{"formula": "Nb₄N₃ (niobium nitride)", "sg": "I4/mmm", "case": "hydrogen hopping between interstitial positions, quantum tunneling not included, direction of highest diffusivity, lying in the (001) plane, H₂ pressure of 1 bar, extrapolated from the dilute limit neglecting compound formation", "xc": "r2SCAN + harmonic transition-state theory", "remark": "not checked against measurements; a lower path may have been missed; beyond the dilute limit, so only a formal value", "common logarithm of the permeability coefficient in atoms per metre per second at 100 °C": -20.0, "common logarithm of the permeability coefficient in atoms per metre per second at 400 °C": -2.2, "common logarithm of the permeability coefficient in atoms per metre per second at 800 °C": 6.1}
{"formula": "α-cristobalite SiO₂(101) surface with 4.9 single silanol groups per nm²", "case": "band of the O-H stretch of weakly hydrogen-bonded OH bonded to Si (one mode per cell) at the reacting site after the step O-SiMe3* + SiH2Cl2 → O-SiH2Cl* + SiMe3Cl (earlier: SiMe3(NMe2) binds at O-H and loses NMe2 as HNMe2), cell area 1.6 nm²", "xc": "rev-vdW-DF2", "remark": "such values missed their lab check in r2SCAN+rVV10; the product may have lower forms", "harmonic frequency [cm⁻¹]": 3612}
{"formula": "gas-phase reaction [Ca(NH2)2]2 → 2 Ca(NH2)2", "xc": "a collision-limit estimate on ωB97M(2)//PBE0-D3(BJ)", "remark": "not checked against measurements", "log10 of the upper limit to the high-pressure-limit rate constant (s⁻¹) at 200 °C": -14.3, "log10 of the upper limit to the high-pressure-limit rate constant (s⁻¹) at 300 °C": -8.5, "log10 of the upper limit to the high-pressure-limit rate constant (s⁻¹) at 400 °C": -4.5}
{"formula": "gaseous MnCp(CO)(NH3)⁺", "case": "sextet, cation of: ammine(carbonyl)(cyclopentadienyl)manganese", "xc": "ωB97X-D3(BJ)", "remark": "a ground state's spin is unsure", "zero-point vibrational energy [eV]": 3.510}
{"formula": "a Si dangling bond (backed by three O) with added O near the interface of SiO2 on Si0.5Ge0.5(001) strained to Si", "case": "3.2 Å into the amorphous SiO2 from interface 2", "xc": "r²SCAN", "remark": "one site in one model; the site was built around H, so may be tight; a lower structure may be missing; the passivant also bonds to other atoms; not checked against measurements", "reaction energy ΔE of passivation by atom exchange with O₂ molecules, for a Fermi level in the middle of the Si₀.₅Ge₀.₅ band gap (ΔE < 0 if exothermic) [eV]": -4.89, "passivation reaction energy (negative if exothermic) from H2O, releasing H2 (Fermi level at mid-gap of Si0.5Ge0.5) [eV]": -2.41}
{"formula": "a-In-Ga-O (cation ratio In:Ga = 2:1)", "case": "Ga atom (bonded to 4 O; 2.51 Å from the defect) at interstitial H (charge -1; as H on metal; nearest metals Ga at 1.8 Å, In at 1.9 Å, Ga at 2.5 Å, Ga at 2.9 Å and Ga at 3.1 Å)", "xc": "r²SCAN", "remark": "not checked against measurements; a learned potential made the glass; usually not the lowest form at this charge; without the cell's charged background, about 0.2 eV higher per unit of positive charge; with the core hole its sign may differ", "initial-state ΔBE(Ga 1s) vs. the Ga mean in the defect-free film [eV]": 0.14, "initial-state Ga 1s core-level shift (CLS) from the same atom's binding energy in the pristine structure [eV]": 0.04}
{"formula": "clean anatase TiO₂(101)", "case": "N atom (in C4H12HfN2; bonded to 2 C and Hf) of the adsorbed product of the step Hf(NMe2)3* → Hf(NMe2)2* + NMe2* (earlier: Hf(NMe2)4 dissociates at its bond to NMe2), at a coverage of 0.86/nm²", "xc": "PBEsol ΔSCF on r2SCAN+rVV10 geometries", "remark": "its lab check passed, but had no case like this; the product may have lower forms", "EB(N 1s) (adsorbate-free surface E_vac = 0, calibrated to one experimental line) [eV]": 403.14}
{"formula": "gallium nitride (GaN)", "case": "nickel on the gallium site, charge state -1, 2 unpaired electrons, free-carrier scattering neglected, defect concentration 1 × 10²⁰ cm⁻³, T = 300 K, RTA", "xc": "r2SCAN + T-matrix and Boltzmann transport", "remark": "this method missed its lab check on dopants that give free carriers; the defect's scattering is probably a little low; leaves out scattering by the defect's spin or reorientation", "phonon frequency at 50% thermal conductivity accumulation [THz]": 2.6, "cutoff phonon mean free path for 50% accumulation of κ_lat [nm]": 290}
{"formula": "gaseous Al(C13H25N2)(C4H9)2 (C13H25N2 has SMILES CC(=CC(C)=NC(C)(C)C)[N-]C(C)(C)C, C4H9 has SMILES [CH2-]C(C)C)", "case": "corresponding to the crystal of space group P21/c with a primitive cell of 4 formula units", "xc": "rev-vdW-DF2", "electric dipole moment [D]": 2.63, "average Al-N bond distance [angstrom]": 1.961, "average Al-C bond distance [angstrom]": 2.016}
{"formula": "Y-doped AlN in the planar-constrained layered hexagonal phase (25% overall cation substitution, dopants only in every other (0001) plane)", "case": "Al₃₆Y₁₂N₄₈ cell at its equilibrium lattice parameters", "xc": "DFT-LDA", "remark": "not checked against measurements", "lattice constant a [angstrom]": 3.540, "lattice parameter c [angstrom]": 4.227}
{"formula": "platinum dialuminide (PtAl₂)", "sg": "Fm3̄m", "case": "magnesium on the aluminum site", "xc": "r²SCAN", "Mg Bader charge [e]": 1.59, "Mg magnetic moment [μ_B]": 0, "defect relaxation volume [Å3]": 3.7, "minimum Mg-Pt distance [angstrom]": 2.63, "minimum Mg-Al distance [angstrom]": 2.97}
{"formula": "reactant complex of the gas-phase abstraction Cu(iPr-amd) + NH2 → Cu(CH3CH(CH2)NC(CH3)NCH(CH3)CH3) + NH3", "case": "doublet; iPr-amd: N,N'-diisopropylacetamidinate", "xc": "ωB97X-D3(BJ)", "ΔS with respect to the free reactants at 298 K and 1 bar [J/(mol K)]": -144.5, "copper–nitrogen interatomic distance for the additional bond joining the reactants [angstrom]": 1.79, "order of the additional copper-nitrogen bond between the two reacting species from Mayer analysis": 1.09, "net charge of the first reactant fragment from Hirshfeld population analysis [e]": 0.25, "Nα − Nβ on the first reactant fragment": 0.69}
{"formula": "fluorine incorporated in place of oxygen in an amorphous Ga-Zn-O network (Ga-to-Zn ratio of 1 to 1)", "case": "O site, first coordination shell in the undefected structure: 2 Ga (1.84, 1.89 Å) + 1 Zn (1.91 Å)", "xc": "HSE06 (relaxed in HSE06)", "remark": "a learned potential made the glass; not checked against measurements; one site in one model; includes a lasting rearrangement of the glass", "O vacancy filling energy relative to ½F₂ (q = 0 empty, q = +1 filled, EF at the CBM, negative if exothermic) [eV]": -3.76, "O vacancy filling energy relative to ½F₂ (q = +2 empty, q = +1 filled, EF at the CBM, negative if exothermic) [eV]": -5.24}
{"formula": "indium arsenide (InAs)", "case": "tungsten on the indium site, q = +1, 2 unpaired spins, without phonon-carrier scattering", "xc": "PBEsol (partly with r2SCAN force constants) + T-matrix and Boltzmann transport", "remark": "the same calculation in r2SCAN missed its lab check on dopants that give free carriers; the defect's scattering is probably a little low; leaves out scattering by the defect's spin or reorientation; the host's gap nearly or wholly closes in this functional", "threshold defect concentration (10% decrease in lattice thermal conductivity κ_lat, 300 K) [cm⁻³]": 1.8e+19, "threshold defect concentration (50% decrease in lattice thermal conductivity κ_lat, 300 K) [cm⁻³]": 2.9e+20}
{"formula": "carbon dangling bond back-bonded to three silicon atoms near the interface of SiO₂ on the polar basal faces of 4H-SiC (model #3)", "case": "0.8 Å into the 4H-SiC from interface 2, the C face, (000-1), of 4H-SiC against SiO2, total charge 0, reaction: C• + H2 → C-H + H", "xc": "LC-ωPBE + transition-state theory with a kT/h prefactor", "remark": "one path at one site in one model; the same calculation in HSE06 missed its lab check", "log₁₀ of the forward reaction rate (s⁻¹) including zero-point energy at 125 °C": 10.9, "log₁₀ of the forward reaction rate (s⁻¹) including zero-point energy at 400 °C": 12.0, "log10 k_−1 (k_−1 in s⁻¹, reverse step, ZPE-corrected) at 125 °C": 8.3, "log10 k_−1 (k_−1 in s⁻¹, reverse step, ZPE-corrected) at 400 °C": 10.4}
{"formula": "SiH4 adsorbed on Mo(321) precovered with 1.8 acac per nm²", "case": "1.67 nm² cell, acac: acetylacetonate", "xc": "r2SCAN+rVV10//rev-vdW-DF2", "remark": "the same calculation in rev-vdW-DF2 missed its lab check on clean surfaces; an adsorbed state may be short-lived; it may split as it lands; the layer has a lower arrangement that the search missed", "surface binding energy of the adsorbate, Eb (negative if bound) [eV]": -1.99}